DFT results

Calculations on a Zn atom (bonded to 4 O; 3.58 Å from the defect) (the higher in shift of 2 such) at interstitial H (charge -1; as H on metal; nearest metals Zn at 1.7 Å, Zn at 1.7 Å, Zn at 2.6 Å, Zn at 2.6 Å and Zn at 2.7 Å) in indium zinc oxide (amorphous, 1 In per 3 Zn) with r2SCAN (remark: not checked against measurements; a learned potential made the glass; usually not the lowest form at this charge; without the cell's charged background, about 0.2 eV higher per unit of positive charge; with the core hole its sign may differ) yield an initial-state zinc 1s core-electron binding energy minus its mean value in the film without defects of -0.13 eV and a change in the atom's initial-state Zn 1s binding energy on introducing the defect of -0.02 eV.
Calculations on the P21/c monoclinic phase of HfO2 with Ba dopants on 6.25% of cation sites and Mo co-dopants on 6.25% (zero pressure, one Hf28Ba2Mo2O64 SQS) with r2SCAN+rVV10 (remark: not checked against measurements) yield a K_VRH of 176 GPa and a modulus of rigidity (Hill average) of 62 GPa.
Calculations on C54-titanium disilicide (a < b < c) with HSE06 (remark: not checked against measurements) yield a combined area of the spin-up and spin-down Fermi surfaces of 24.5 Å⁻², a ⟨v_F⟩ of 8.24 ×10⁵ m/s and a g(E_F), electronic density of states per atom at the Fermi level of 0.293 states/(eV atom).
Calculations on trigonal Al3Cu2 [No. 164] (0.2 atomic percent excess copper) with r2SCAN + transition-state theory with r2SCAN vibrations (remark: this method missed its lab check on diffusion in compounds; a lower path may exist) yield an activation energy for net-transport (non-tracer) diffusion of Al in the basal plane at 300 °C of 1.24 eV, a common logarithm of the basal-plane net-transport diffusivity (not the tracer value) of aluminum in cm²/s at 100 °C of -18.8, a common logarithm of the basal-plane net-transport diffusivity (not the tracer value) of aluminum in cm²/s at 300 °C of -13.1, a common logarithm of the basal-plane net-transport diffusivity (not the tracer value) of aluminum in cm²/s at 400 °C of -11.5, a frequency factor D_0 for net aluminum transport perpendicular to the c axis (not tracer diffusion) of 0.006 cm²/s and a basal-plane activation volume ΔV* of the net-transport diffusion coefficient of Al (not the tracer coefficient) of 0.87 atomic volumes.
With HSE06 on r2SCAN+rVV10 geometries, we obtain for a freestanding (100)-oriented brookite (Pbca) TiO2 film 6 cation layers thick (reference cell for hkl: 9.2 × 5.4 × 5.1 Å, O → NH substitutions per face: 1 per 28 Å²) (remark: not checked against measurements; sensitive to the arrangement of H) a magnitude of the vacuum-level step across the film of 0.01 eV and a change in ionization potential relative to the bare film (from the bulk VBM, averaged over both surfaces) of -1.07 eV.
With r2SCAN on PBEsol geometries, we obtain for site-exchange disorder in hexagonal IrAl3 [No. 194] (S_LRO = 0.75, versus 1 for the ordered crystal and 0 for random site occupancy) (remark: the perfect host distorts too; the lattice partly rebuilt itself on relaxing) an approx. Al share of PDOS(E_F) of 31 % and an approx. Ir share of PDOS(E_F) of 69 %.
Calculations on an extra Cu atom in amorphous TaC (relaxed from the largest voids, mean over sites) with PBEsol on r2SCAN geometries (remark: the same calculation in r2SCAN missed its lab check; a learned potential made the glass; other atoms move most in some hops; the glass settled further at some sites; single hops understate the barrier to diffusion) yield a minimum single-hop barrier of 1.25 eV and a transition-state solution energy for the easiest hop, relative to bulk copper of 0.91 eV.
With LAK, we obtain for MgNi2P [Pnma] (r2SCAN structure, axes c < b < a) a ballistic-limit conductance per cross-sectional area, current crossing the (001) plane of 0.337 ×10¹⁵ S/m², a ballistic-limit conductance per cross-sectional area, current crossing the (100) plane of 0.210 ×10¹⁵ S/m², a ballistic-limit conductance per cross-sectional area, current crossing the (010) plane of 0.315 ×10¹⁵ S/m², a ballistic-limit conductance per cross-sectional area, current crossing the (110) plane of 0.264 ×10¹⁵ S/m², a ballistic-limit conductance per cross-sectional area, current crossing the (101) plane of 0.316 ×10¹⁵ S/m² and a ballistic-limit conductance per cross-sectional area, current crossing the (011) plane of 0.344 ×10¹⁵ S/m².